DFT results

We ran HSE06 on a phosphorus–lithium defect pair (P_N–Li_Ga) in gallium nitride (charge -1, spin 1/2, about C3v symmetry, nucleus: Ga with 4 N at 1.90 to 1.97 Å and 1 Li at 2.69 Å, 4.7 Å from the atom with the most spin, mean of 3 alike) (remark: the isotropic part lacks core polarization) and found that its smallest-magnitude principal value of the ⁶⁹Ga hyperfine tensor is -4.15 MHz, its ⁶⁹Ga principal hyperfine coupling constant (second largest in magnitude) is -4.39 MHz and its principal value of A(⁶⁹Ga) with the greatest magnitude is 4.92 MHz.